{"compound": "Pm-3m ThTe(110) on F-43m CdSe(110)", "method": "r²SCAN+rVV10 with HSE06 band edges", "remark": "this method failed a lab check: a barrier's change between two metals on one substrate", "n-SBH [eV]": -0.37, "p-SBH [eV]": 1.76}
{"compound": "Fe (110) on Y2O3 (110)", "method": "r²SCAN+rVV10 with HSE06 band edges", "n-SBH [eV]": 2.13}
{"compound": "SiO2(amorphous)/HfO2(largely crystalline) with a layer of 75% La–25% Sm mixed oxide", "method": "r²SCAN with HSE06's opening", "remark": "a learned potential made the glass; 4f levels left out", "theoretical slab band gap [eV]": 5.026}
{"compound": "In0.75Ga0.25As0.1875P0.8125/In0.1875Al0.8125As on In0.1875Al0.8125As(001)", "method": "HSE06 + spin-orbit coupling", "CBO (second layer relative to the first layer) [eV]": 0.474, "VBO (first layer relative to the second layer) [eV]": 0.148, "theoretical energy gap of the first layer [eV]": 1.347, "theoretical energy gap of the second layer [eV]": 1.969}
{"compound": "monolayer Sb2Te3 stacked on monolayer Mo0.5W0.5Se2", "method": "HSE06 with r²SCAN's spin-orbit shift", "theoretical energy gap of the bottom layer [eV]": 1.759, "theoretical energy gap of the top layer [eV]": 0.718}
{"compound": "RhPb2/CdSe (10-10)", "method": "r²SCAN", "interface energy per unit area [J m-2]": 0.29}
{"compound": "P2/c Lu2WO6(101) on Pnma TcP3(100)", "method": "r²SCAN+rVV10", "W_sep [J m-2]": 1.29, "shortest interfacial contact distance [angstrom]": 1.64, "interfacial dipole shift [eV]": -0.53}
{"compound": "GaN–P0.7Y0.3O1.6N0.4 interface", "method": "dielectric-dependent PBE0", "remark": "a learned potential made the glass", "theoretical gate dielectric bandgap [eV]": 7.468}